Simulation summary

crystal & case & functional & remark & result \\
\hline
In-Zn-O in the amorphous phase (In:Zn at. ratio 1:1) & Zn atom (neighbours O at 2.08, 2.09, 2.10 and 2.20 Å; H at 1.70 Å; nearest metal Zn at 2.82 Å; 1.7 Å from the defect) at interstitial H (charge -1; as H on metal; nearest metals Zn at 1.7 Å, Zn at 1.8 Å, Zn at 2.8 Å, Zn at 3.1 Å and In at 3.5 Å) & r2SCAN ΔSCF & not checked against measurements; a learned potential made the glass; usually not the lowest form at this charge; without the cell's charged background, about 0.2 eV higher per unit of positive charge & Zn 2p core-level binding energy shift relative to the Zn average in the defect-free film -0.08 eV \\
amorphous multicomponent oxide with In, Ga and Zn cations in a mole ratio of 1:1:4 & Zn atom (with a share of the trapped electrons; neighbours O at 2.01, 2.02 and 2.03 Å; nearest metal Zn at 2.59 Å; 4.01 Å from the defect) at interstitial H (charge -1; as a hydroxyl; nearest metals Zn at 2.3 Å, Zn at 2.5 Å, Zn at 2.5 Å, Zn at 2.6 Å and Ga at 2.9 Å) & r2SCAN ΔSCF & not checked against measurements; a learned potential made the glass; it may ionize in a larger cell; metals trap two of the electrons, and in HSE06 such forms are almost never as stable as charge +1; includes a lasting rearrangement of the glass; without the cell's charged background, about 0.2 eV higher per unit of positive charge & Zn 2p core-level binding energy shift relative to the Zn average in the defect-free film -0.10 eV \\
In-Zn-O in the amorphous phase (In:Zn at. ratio 1:3) & Zn atom (neighbours O at 1.88, 1.90 and 1.93 Å; nearest metal Zn at 2.95 Å; 2.45 Å from the defect) at an O vacancy (charge +2; the missing O was bonded to 4 Zn; nearest metals Zn at 1.9 Å, Zn at 2.1 Å, Zn at 2.4 Å, Zn at 2.9 Å and Zn at 2.9 Å) & r2SCAN ΔSCF & not checked against measurements; a learned potential made the glass; without the cell's charged background, about 0.2 eV higher per unit of positive charge & Zn 2p core-level binding energy shift relative to the Zn average in the defect-free film 0.63 eV \\
In-Zn-O in the amorphous phase (In:Zn at. ratio 1:5) & Zn atom (with a share of the trapped electrons; neighbours O at 1.87 and 2.00 Å; nearest metal Zn at 2.35 Å; 1.99 Å from the defect) at an O vacancy holding one H (charge -1; as H on metal; the missing O was bonded to 1 In and 3 Zn; nearest metals Zn at 1.9 Å, Zn at 2.0 Å, Zn at 2.1 Å, In at 2.6 Å and Zn at 3.1 Å) & HSE06 ΔSCF on r2SCAN geometries & not checked against measurements; a learned potential made the glass; metals trap two of the electrons, and in HSE06 such forms are almost never as stable as charge +1; without the cell's charged background, about 0.2 eV higher per unit of positive charge & Zn 2p core-level binding energy shift relative to the Zn average in the defect-free film 0.51 eV \\
SiO$_{2}$ on InGaZnO$_{4}$ (both amorphous, model 2) & Zn atom (bonded to 2 O at 1.91 to 1.93 Å and 1 N at 1.92 Å; bonded to the added N; 1.0 Å into the amorphous InGaZnO4 from the interface) at an O vacancy with 2 N in place of 2 O beside it (charge 0; 2.6 Å into the amorphous InGaZnO4 from the interface) in a stack & PBEsol ΔSCF on HSE06 geometries & atoms' shifts narrowly missed their lab check; one small model of the interface; includes a wider rearrangement of the stack; atoms move off their sites & Zn 2p core-level shift (CLS) referenced to the same atom in the defect-free cell -0.33 eV; initial-state contribution to the Zn 2p core-level shift relative to the same atom without the defect -0.06 eV; screening part of the defect-induced Zn 2p core-level shift (same atom, with vs. without the defect) -0.27 eV \\
Ga-Zn-O in the amorphous phase (Ga:Zn at. ratio 1:5) & Zn atom (with a share of the trapped electrons; neighbours O at 1.97, 1.98 and 2.16 Å; nearest metal Zn at 2.48 Å; 1.66 Å from the defect) at an O vacancy holding one H (charge -1; as H on metal; the missing O was bonded to 4 Zn; nearest metals Zn at 1.6 Å, Zn at 1.7 Å, Zn at 1.7 Å, Zn at 2.2 Å and Zn at 3.5 Å) & r2SCAN ΔSCF & not checked against measurements; a learned potential made the glass; metals trap two of the electrons, and in HSE06 such forms are almost never as stable as charge +1; without the cell's charged background, about 0.2 eV higher per unit of positive charge & Zn 2p core-level binding energy shift relative to the Zn average in the defect-free film -0.05 eV \\
amorphous In-Ga-Zn oxide (In:Ga:Zn = 2:1:3) & Zn atom (neighbours O at 1.91, 1.93, 1.99 and 2.01 Å; nearest metal Zn at 2.95 Å; 3.49 Å from the defect) at an O vacancy (charge +2; the missing O was bonded to 2 In and 2 Zn; nearest metals Zn at 1.8 Å, In at 2.6 Å, Zn at 2.6 Å, In at 2.7 Å and In at 3.4 Å) & LAK ΔSCF on r2SCAN geometries & not checked against measurements; a learned potential made the glass; includes a lasting rearrangement of the glass; without the cell's charged background, about 0.2 eV higher per unit of positive charge & Zn 2p core-level binding energy shift relative to the Zn average in the defect-free film -0.58 eV \\
amorphous multicomponent oxide with In, Ga and Zn cations in a mole ratio of 2:3:1 & Zn atom (with a share of the trapped electrons; neighbours O at 1.94, 1.99 and 2.00 Å; nearest metal In at 2.82 Å; 3.69 Å from the defect) at interstitial H (charge -1; as a hydroxyl; nearest metals Ga at 2.5 Å, In at 2.7 Å, In at 2.8 Å, In at 3.0 Å and Ga at 3.0 Å) & LAK ΔSCF on r2SCAN geometries & not checked against measurements; a learned potential made the glass; it may ionize in a larger cell; metals trap two of the electrons, and in HSE06 such forms are almost never as stable as charge +1; without the cell's charged background, about 0.2 eV higher per unit of positive charge & Zn 2p core-level binding energy shift relative to the Zn average in the defect-free film -0.53 eV \\
zinc-blende ZnS & titanium incorporated on the zinc sublattice (Ti$_{Zn}$), charge +2, atom: Zn with 4 S at 2.30 to 2.46 Å, 3.9 Å from the defect & r2SCAN ΔSCF & such values missed their lab check, which had only other elements & Zn 2p core-level shift relative to the perfect crystal 0.85 eV; Zn 2p initial-state CLS vs. defect-free bulk 0.89 eV; final-state contribution to the Zn 2p core-level shift relative to the perfect crystal -0.04 eV \\
Ga-Zn-O in the amorphous phase (Ga:Zn at. ratio 5:1) & Zn atom (with a share of the trapped electrons; neighbours O at 1.94, 2.05 and 2.31 Å; nearest metal Ga at 2.49 Å; 3.03 Å from the defect) at interstitial H (charge -1; as a hydroxyl; nearest metals Ga at 2.4 Å, Ga at 2.5 Å, Ga at 2.5 Å, Ga at 2.6 Å and Zn at 2.6 Å) & HSE06 ΔSCF on r2SCAN geometries & not checked against measurements; a learned potential made the glass; metals trap two of the electrons; includes a lasting rearrangement of the glass; without the cell's charged background, about 0.2 eV higher per unit of positive charge & Zn 2p core-level binding energy shift relative to the Zn average in the defect-free film -0.09 eV \\
amorphous In-Ga-Zn oxide (In:Ga:Zn = 5:1:6) & nearest metal to an H on metal at an O vacancy holding one H (charge -1; with two electrons trapped on metals) & HSE06 ΔSCF on r2SCAN geometries & not checked against measurements; a learned potential made the glass; without the cell's charged background, about 0.2 eV higher per unit of positive charge; most sites may ionize in a larger cell; some sites aren't minima in HSE06; some sites include a lasting rearrangement of the glass; most sites are probably less stable than at charge +1 & Zn 2p ⟨ΔE$_{b}$⟩ over 13 Zn sites (zero at the mean Zn binding energy of the film without defects) 0.14 eV; min. ΔBE(Zn 2p) (13 Zn sites, vs. mean Zn BE of the defect-free film) -0.20 eV; Zn 2p chemical shift with respect to the average Zn 2p binding energy in the defect-free film, highest of 13 sites where that atom is zinc 0.48 eV \\
a-Al$_{2}$O$_{3}$/a-In$_{3}$GaZn$_{2}$O$_{8}$ stack & Zn atom (bonded to 4 O at 1.95 to 2.07 Å; 1.3 Å from the defect's centre; 0.7 Å into the amorphous In3GaZn2O8 from the interface) at an In vacancy with added 2 H (charge +1; 1.5 Å into the amorphous In3GaZn2O8 from the interface) in a stack & r2SCAN ΔSCF on HSE06 geometries & atoms' shifts narrowly missed their lab check; one small model of the interface; includes a wider rearrangement of the stack & Zn 2p core-level shift (CLS) referenced to the same atom in the defect-free cell 0.65 eV \\